Calculated properties

crystal; space group; method; remark; result
monoclinic La4B6O15; No. 15; r2SCAN meta-GGA; -; "electron m* (∥ a) 3.6 m0; me*[010] 3.6 m0"
Ag2InGa2; C2/m; r2SCAN meta-GGA; -; "main component Vzz of the EFG tensor at Ag 5.93 ×10²¹ V/m²; η of the EFG at Ag 0.41; main component Vzz of the EFG tensor at In -16.8 ×10²¹ V/m²; η of the EFG at In 0.25; In quadrupolar coupling magnitude 314 MHz; highest nuclear quadrupole resonance frequency of indium 52.0 MHz"
Mn2Pd6Au; Fmmm; r2SCAN meta-GGA; -; "relative change in magnetic moment per unit volumetric strain, (dM/M)/(dV/V) 0.34; K 159 GPa"
monoclinic AgVF5; No. 15; r2SCAN+U; -; "AFM–PM transition temperature TN 3.5 K; mean-field estimate of the ordering temperature 15 K; ΘCW -12 K"
orthorhombic La3FeO6; No. 36; r2SCAN+U; -; "nearest-neighbour bond length d(Fe–O) 1.89 angstrom; nearest-neighbour bond length d(La–O) 2.34 angstrom"
tetragonal CrNiIr2; No. 123; r2SCAN meta-GGA; -; heat of formation -0.12 eV/atom
tetragonal TiNbN2; No. 123; r2SCAN meta-GGA; -; bulk modulus B0 312 GPa
triclinic TaV2O6; No. 1; r2SCAN+U; -; "electron density-of-states effective mass 5.5 m0; Nc at 300 K 3.2e+20 cm⁻³; energy offset of the next same-spin conduction band 0.20 eV; hole effective mass 23 m0; density of states effective mass of holes 20 m0; NV (300 K) 2.2e+21 cm⁻³"
hexagonal Ti5GaSb3; No. 193; r2SCAN meta-GGA; -; "mean Ti Bader volume 11.8 Å³; mean Ga Bader volume 18.8 Å³; mean Sb Bader volume 27.5 Å³"
trigonal NaLaMgH6; No. 143; r2SCAN meta-GGA; -; "Bader partial charge averaged over Na sites 0.85 e; Bader partial charge averaged over La sites 1.83 e; Bader partial charge averaged over Mg sites 1.66 e; Bader partial charge averaged over H sites -0.72 e"
monoclinic MgSiAsP; No. 9; HSE06 hybrid DFT; -; "theoretical minimum direct energy gap 1.86 eV; theoretical Eg^SOC 1.85 eV"
monoclinic MgP3O9; No. 9; r2SCAN shifted to the HSE06 gap; -; "photon energy hν at the 10 per micron onset of direct absorption 1.32 eV; ideal solar cell efficiency η (thickness L = 0.5 μm, direct absorption) 31.6 %"
monoclinic CsAsSe2; No. 14; r2SCAN+rVV10; -; "mean Cs Bader volume 37.9 Å³; mean As Bader volume 22.7 Å³; mean Se Bader volume 36.6 Å³"
tetragonal Y8Zn; No. 139; r2SCAN meta-GGA; -; "first-neighbor distance r(Y–Y) 3.44 angstrom; nearest-neighbour bond length d(Y–Zn) 3.44 angstrom"
cubic Ba2GaSn6; No. 225; r2SCAN meta-GGA; -; "per-atom electron population of the occupied Ba(5p) states 6.0; band center ε_5p − EF of occupied Ba states -14.00 eV; per-atom electron population of the occupied Ga(4s) states 1.5; band center ε_4s − EF of occupied Ga states -5.25 eV; per-atom electron population of the occupied Ga(4p) states 1.9; band center ε_4p − EF of occupied Ga states -4.13 eV"
Mo2Rh3Ir3; Amm2; r2SCAN meta-GGA; metallic, and in good metals electrons carry most of the heat; "bulk/shear modulus ratio 1.92; longitudinal acoustic velocity 5.97 km/s; transverse sound velocity 3.31 km/s; vm 3.69 km/s; Debye temperature 454 K; minimum lattice thermal conductivity κ_min 1.2 W/m-K"
YRh4Sn6; I-42m; r2SCAN meta-GGA; -; "per-atom electron population of the occupied Sn(5p) states 2.5; band center ε_5p − EF of occupied Sn states -3.64 eV"
monoclinic RhAs2; No. 14; r2SCAN meta-GGA; -; electron band mass 0.39 m0
monoclinic SnSbP; No. 8; r2SCAN+rVV10; -; "Bader partial charge averaged over Sn sites 0.46 e; Bader partial charge averaged over Sb sites 0.06 e; Bader partial charge averaged over P sites -0.51 e"
tetragonal ZrCuAl2; No. 123; r2SCAN meta-GGA; -; "ε2^inter(0.5 eV) 26; ε2^inter(0.75 eV) 24; ε2^inter(1 eV) 23; ε2^inter(1.25 eV) 19; ε2^inter(1.5 eV) 16; ε2^inter(2 eV) 13"
Cu3SbF12; Im-3m; r2SCAN meta-GGA; -; mean atomic volume 14.5 Å^3/atom
tetragonal CaPd2Al9; No. 141; r2SCAN meta-GGA; -; "unscreened plasma frequency 3.36 eV; √⟨v_F²⟩ 4.42 ×10⁵ m/s; ρ0 × λ 21.5 ×10⁻¹⁶ Ω m²; smallest intraband plasma frequency 2.83 eV; largest principal value of ωp 4.23 eV; ρ0λ along the best axis 14.9 ×10⁻¹⁶ Ω m²"
triclinic CsSb2Br7; No. 2; r2SCAN+rVV10; -; mean atomic volume 35.2 Å^3/atom
trigonal CaPdIrO6; No. 163; r2SCAN meta-GGA; -; "Bader partial charge averaged over Ca sites 1.67 e; Bader partial charge averaged over Pd sites 1.54 e; Bader partial charge averaged over Ir sites 2.27 e; Bader partial charge averaged over O sites -0.91 e"